RbFeBr3 in C2/c; r2SCAN+U+rVV10; hull distance: 0.0 meV per atom; crystal density: 4.26 g/cc
RaSrSiS4 in P21/m; r2SCAN+rVV10; principal EFG component V_zz at the Si site: 0.22 ×10²¹ V/m²; EFG asymmetry parameter η at the Si site: 0.37